Computed values

Eu2MgWO6 (P21/c, no. 14)
functional: PBE
density: 8.07 g/cm³
energy above competing phases: -37 meV/atom
cohesive energy: 6.00 eV/atom

KMn5O10 (P-1, no. 2)
functional: r2SCAN+U
density: 3.31 g/cm³

Ni3TeO6-type Mn2FeWO6
functional: r2SCAN
density: 6.66 g/cm³
energy above competing phases: 70 meV/atom
cohesive energy: 5.60 eV/atom

PbSn2BrF5 (P4mm)
functional: r2SCAN+rVV10
density: 6.61 g/cm³
energy above competing phases: 24 meV/atom
cohesive energy: 4.00 eV/atom

K2La2MnTe5 (Cm, no. 8)
functional: r2SCAN
density: 4.68 g/cm³
energy above competing phases: 41 meV/atom
cohesive energy: 3.90 eV/atom

NaMgGaH6 (P-31c, no. 163)
functional: r2SCAN
density: 2.06 g/cm³
energy above competing phases: 121 meV/atom
cohesive energy: 2.26 eV/atom

CuAu(CN)2 (P6/mmm)
functional: PBEsol
density: 5.45 g/cm³

K3Au5In (Imma, no. 74)
functional: PBE
density: 8.30 g/cm³
energy above competing phases: -4 meV/atom
cohesive energy: 2.57 eV/atom
states at Fermi level: 0.291 per eV per atom

La4BiO4Cl (Cmmm)
functional: r2SCAN+rVV10
density: 6.56 g/cm³
energy above competing phases: -23 meV/atom
cohesive energy: 6.46 eV/atom

SbBS3 (P213)
functional: r2SCAN
density: 2.54 g/cm³
energy above competing phases: -21 meV/atom
cohesive energy: 3.94 eV/atom

Mn3FeGeAs (P4mm, no. 99)
functional: r2SCAN
density: 7.24 g/cm³
cohesive energy: 3.64 eV/atom
states at Fermi level: 0.521 per eV per atom

MnFe3B (Pbcm)
functional: r2SCAN
density: 7.20 g/cm³
energy above competing phases: 102 meV/atom
cohesive energy: 4.77 eV/atom
states at Fermi level: 0.45 per eV per atom

Cs4NiAg2O2 (P42/mmc)
functional: PBE
density: 4.07 g/cm³
energy above competing phases: 89 meV/atom
cohesive energy: 2.68 eV/atom

Cs2RbCrO4 (P21, no. 4)
functional: r2SCAN+U
density: 4.43 g/cm³
energy above competing phases: 3 meV/atom

NiF4 (C2/m)
functional: r2SCAN
density: 3.95 g/cm³
energy above competing phases: 27 meV/atom
cohesive energy: 3.18 eV/atom
states at Fermi level: 0.25 per eV per atom

YNbPd2Sn2 (I-42d, no. 122)
functional: r2SCAN
density: 8.05 g/cm³
energy above competing phases: 15 meV/atom
cohesive energy: 4.89 eV/atom

Nb2ReRu (Fm-3m, no. 225)
functional: PBE
density: 12.13 g/cm³
energy above competing phases: 1 meV/atom
cohesive energy: 7.38 eV/atom
states at Fermi level: 0.77 per eV per atom

NiAs-type manganese monoxide (P63/mmc, no. 194)
functional: r2SCAN
density: 5.47 g/cm³
energy above competing phases: 120 meV/atom
cohesive energy: 4.82 eV/atom
expt.: MnO (Fm-3m): density = 5.4 g/cm³ (298 K); MnO (NaCl type, Fm-3m): cohesive energy = 218.6 kcal/mol

Li2PtI6 (R-3, no. 148)
functional: optB86b-vdW
density: 5.70 g/cm³
energy above competing phases: -31 meV/atom

Na4P2S7 (Fmm2)
functional: r2SCAN+rVV10
density: 2.19 g/cm³
energy above competing phases: 61 meV/atom
cohesive energy: 3.42 eV/atom

antimony sulfide iodide (SbSI) (I-4, no. 82)
functional: r2SCAN
density: 4.31 g/cm³
energy above competing phases: 37 meV/atom
cohesive energy: 2.58 eV/atom
expt.: SbSI (phase not stated): density = 5250 kg/m³ (273 K)

Zr6ZnGa3 (Amm2, no. 38)
functional: r2SCAN
density: 6.87 g/cm³
cohesive energy: 4.91 eV/atom
states at Fermi level: 1.021 per eV per atom

AgScP2S6 (P-31c, no. 163)
functional: r2SCAN+rVV10
density: 3.18 g/cm³
energy above competing phases: -39 meV/atom
cohesive energy: 4.08 eV/atom

Li3Mn2(PO4)3 (Cc, no. 9)
functional: r2SCAN+U
density: 3.20 g/cm³
energy above competing phases: 31 meV/atom